First-principles data

| Formula | Symmetry | Functional | Calculated smallest direct gap from G0W0 with spin-orbit coupling [eV] | Calculated difference between the direct and fundamental band gaps (G0W0+SOC) [eV] |
|---|---|---|---|---|
| MgTeO4 | P21/c | G₀W₀@r2SCAN (with r2SCAN's spin-orbit coupling added) | 4.11 | 0.00 |
| Bi2O5Te | Aem2 | G₀W₀@r2SCAN (with r2SCAN's spin-orbit coupling added) | 3.74 | 0.00 |